First-principles data

compound & space group & case & functional & remark & smallest-magnitude principal value of the ¹⁷O hyperfine tensor [MHz] & ¹⁷O A-tensor eigenvalue of intermediate magnitude [MHz] & largest-magnitude principal value of the ¹⁷O hyperfine tensor [MHz] & core-polarisation term of the isotropic ¹⁷O HFCC [MHz] \\
\hline
monoclinic ZrO2 & P21/c & Os on Zr's site, charge +3, spin 1/2, about C1 symmetry, nucleus: O with 1 Os at 1.84 Å and 2 Zr at 2.33 to 2.34 Å, 1.84 Å from the atom with the most spin & HSE06 & - & 9.84 & 11.4 & -45.5 & 13.8 \\
alpha-quartz silica & #154 & Na at an interstitial site neighboring a Hf atom occupying a Si lattice site, charge 0, spin 1/2, about C1 symmetry, nucleus: O with 2 Si at 1.62 to 1.63 Å, 3.39 Å from the atom with the most spin & HSE06 & this charge is never the stable one & -15.5 & -15.6 & -20.7 & 0.91 \\
α-aluminum oxide & #167 & Si atom occupying an Al lattice site neighboring a C atom occupying an Al lattice site, charge -1, spin 1/2, about C1 symmetry, nucleus: O with 1 Si at 1.63 Å and 2 Al at 1.84 to 1.85 Å, 2.48 Å from the atom with the most spin & HSE06 & - & -4.42 & -4.52 & -15.5 & 2.61 \\
monoclinic gallium(III) oxide & - & Li atom occupying a Ga lattice site neighboring a Fe atom occupying a Ga lattice site, charge -2, spin 5/2, on the Ga site with 6 O at a mean 2.00 Å and the Ga site with 6 O at a mean 2.00 Å, about C1 symmetry, nucleus: O with 2 Ga at 1.81 to 1.93 Å, 1 Fe at 2.01 Å and 1 Li at 2.28 Å, 2.01 Å from the atom with the most spin & HSE06 & - & -9.83 & -11.3 & -18.1 & 2.62 \\
A-type lanthana & - & La vacancy neighboring a Hf atom occupying a La lattice site, charge -3, spin 1/2, about C1 symmetry, nucleus: O with 4 La at 2.32 to 2.45 Å, 4.65 Å from the atom with the most spin & HSE06 & not fully relaxed; probably depends on the cell's size & 1.69 & 1.86 & -10.4 & 2.85 \\
alpha-quartz germania & #152 & Hf atom occupying a Ge lattice site neighboring an Al atom occupying a Ge lattice site, charge 0, spin 1/2, about C1 symmetry, nucleus: O with 1 Ge at 1.74 Å and 1 Al at 1.75 Å, 2.46 Å from the atom with the most spin & HSE06 & HSE06, which gave the structure, may spread the hole too far & 11.6 & 11.7 & -116 & 36.0 \\
zircon-type ZrSiO$_4$ & - & O vacancy neighboring a N atom occupying an O lattice site, charge +2, spin 1/2, about Cs symmetry, nucleus: O with 1 Si at 1.63 Å and 2 Zr at 2.13 to 2.31 Å, 2.72 Å from the atom with the most spin, mean of 2 alike & HSE06 & - & -7.12 & -7.24 & -22.8 & 3.98 \\
bixbyite indium(III) oxide & - & Zn atom occupying an In lattice site neighboring a Mg atom occupying an In lattice site, charge -1, spin 1/2, on the In site with 6 O at a mean 2.18 Å and the In site with 6 O at a mean 2.19 Å, about C1 symmetry, nucleus: O with 1 Zn at 2.10 Å, 1 Mg at 2.12 Å and 2 In at 2.14 to 2.20 Å, 2.87 Å from the atom with the most spin & HSE06 & this charge is never the stable one & -0.02 & 0.11 & -20.1 & 5.60 \\
cubic yttria & #206 & N atom occupying an O lattice site neighboring a N atom occupying an O lattice site, charge +2, spin 1, about C2 symmetry, nucleus: O with 4 Y at 2.28 to 2.32 Å, 2.92 Å from the atom with the most spin, mean of 2 alike & HSE06 & - & -0.76 & -0.79 & -4.94 & 0.96 \\
monoclinic HfO2 & P21/c & Ag on Hf's site, charge +2, spin 1/2, about C1 symmetry, nucleus: O with 1 Ag at 2.02 Å and 2 Hf at 2.16 to 2.22 Å, 2.63 Å from the atom with the most spin & HSE06 & - & 0.24 & -0.96 & -21.9 & 6.13 \\
antiferrodistortive STO & - & Mg atom occupying a Ti lattice site neighboring a F atom occupying an O lattice site, charge 0, spin 1/2, on the O site with 4 Sr and 2 Ti at a mean 2.49 Å, about C1 symmetry, nucleus: O with 1 Ti at 1.84 Å, 1 Mg at 2.01 Å and 4 Sr at 2.72 to 2.85 Å, 2.78 Å from the atom with the most spin & HSE06 & this charge is never the stable one; some of the distortion may be the host's own & -0.91 & -1.10 & -26.3 & 7.15 \\
ordered Hf$_{0.5}$Zr$_{0.5}$O$_2$ & #7 & W atom occupying a Hf lattice site neighboring a La atom occupying a Hf lattice site, polar orthorhombic phase, Hf and Zr in alternate (001) planes, charge -2, spin 3/2, about C1 symmetry, nucleus: O with 1 Hf at 2.01 Å and 2 Zr at 2.02 to 2.15 Å, 2.91 Å from the atom with the most spin & HSE06 & - & -6.00 & -6.02 & -8.33 & 0.29 \\